Calculated properties

r2SCAN+rVV10//rev-vdW-DF2 predicts that the reaction AlCpCl2* → AlCl2* + (Cp)* on Al-terminated θ-CuAl2(001) (remark: the same calculation in rev-vdW-DF2 missed its lab check) has an activation barrier from the adsorbed reactant of 0.33 eV and an energy of the transition state relative to the gas-phase reactant of -1.27 eV.
rev-vdW-DF2 predicts that the reaction cyclo[CCH(O)CHCHCHCH]* → cyclo[CCCH(O)CHCHCH]* + H* on Rh(211) (remark: this method missed its lab check) has an activation barrier from the adsorbed reactant of 0.61 eV.
RPBE//rev-vdW-DF2 gives EtCp–SiH₃ bond scission in adsorbed cyclo[C(CH₂CH₃)(SiH₃)CHCHCHCH] on Ni/Si-terminated NiSi(111) (both fragments adsorbed) (remark: a much lower path may exist; only an estimate, as no saddle converged) an activation barrier from the adsorbed reactant of 0.80 eV and an energy of the transition state relative to the gas-phase reactant of 0.67 eV.
r2SCAN+rVV10//rev-vdW-DF2 gives the reaction CHCHC* → CHC* + CH* on Mo(110) (remark: the same calculation in rev-vdW-DF2 missed its lab check) an activation barrier from the adsorbed reactant of 0.37 eV.
optB88-vdW//rev-vdW-DF2 predicts that the reaction SiCl* → Cl* + Si* on Si-terminated tetragonal MoSi2(112) precovered with 4.8 Si per nm² (1.24 nm² cell) (remark: the same calculation in rev-vdW-DF2 missed its lab check on clean surfaces' barriers; the barrier may be far too high, as the path may not begin at the reactant's lowest pose; the surface itself rearranges; a lower path, on which other bonds change too, may exist) has an activation barrier from the adsorbed reactant of 0.98 eV.
RPBE//rev-vdW-DF2 gives *SiH₂F → *SiH₂ + *F on t-WSi₂(112) (tetragonal phase, Si-terminated) an activation barrier from the adsorbed reactant of 0.91 eV.
optB88-vdW//rev-vdW-DF2 gives CH₃C(C)O* dissociation into CH₃CO* and C* on Ni(111) (remark: the same calculation in rev-vdW-DF2 missed its lab check) an activation barrier from the adsorbed reactant of 1.13 eV.
RPBE//rev-vdW-DF2 predicts that CH₂CHC* → CHCHC* + H* on Ir(211) has an activation barrier from the adsorbed reactant of 0.24 eV.
rev-vdW-DF2 predicts that N–O bond scission of NO* to N* + O* over the Si termination of TaSi₂(101̄2) (remark: this method missed its lab check; the surface itself rearranges) has an activation barrier from the adsorbed reactant of 0.31 eV.
RPBE//rev-vdW-DF2 gives AlFI* → AlF* + I* on Al/Ir-terminated IrAl(110) (remark: DFT didn't follow the whole path) an activation barrier from the adsorbed reactant of 0.16 eV.
rev-vdW-DF2 gives Ru(101̄5): cyclo[CH₂CH₂CH₂CHCH]* → cyclo[CH₂CH₂CHCHCH]* + H* (remark: this method missed its lab check) an activation barrier from the adsorbed reactant of 0.18 eV and an energy of the transition state relative to the gas-phase reactant of -1.80 eV.
rev-vdW-DF2 predicts that the reaction cyclo[C(CHC)CCCHCH]* → cyclo[CCCCHCH]* + CHC* on Al-terminated RuAl(100) (remark: this method missed its lab check) has an activation barrier from the adsorbed reactant of 1.75 eV.
optB88-vdW//rev-vdW-DF2 gives scission of SiHI* into SiI* and H* on the (011) face of PtSi terminated by Si (axes b < a < c) (remark: the same calculation in rev-vdW-DF2 missed its lab check) an activation barrier from the adsorbed reactant of 0.43 eV.
rev-vdW-DF2 predicts that the splitting of adsorbed Ta(NH₃)F₅ into adsorbed Ta(NH₂)F₅ and one hydrogen adatom on the nitrogen-terminated (101̄1) plane of epsilon-phase TaN (remark: this method missed its lab check; the barrier may be far too high, as the path may not begin at the reactant's lowest pose) has an activation barrier from the adsorbed reactant of 1.69 eV.
RPBE//rev-vdW-DF2 predicts that cleavage of hydrogen from surface-bound CH₂CH, with CH₂C and H both staying adsorbed, on NiSi₂(111) terminated by silicon has an activation barrier from the adsorbed reactant of 1.69 eV.
RPBE//rev-vdW-DF2 predicts that the reaction Mo(NH)Cl2* → MoCl2* + NH* on Mo/N-terminated β-Mo2N(001) has an activation barrier from the adsorbed reactant of 1.06 eV.